Task: estimate the r2SCAN+rVV10 result for a surface O atom (bonded to 5 Al; 2.2 Å below the adsorbate-free surface's top heavy atom; one of 3 alike) beside reacted SiH3Cl (split into SiH3 (on O) and Cl (on Al)) on bare, unpassivated (0001) surface of the α polymorph of Al₂O₃ (adsorbate coverage of 0.73 per nm²) (remark: other products may be lower).
Answer: shortest bond length O-Al 1.87 Å and longest bond length O-Al 2.18 Å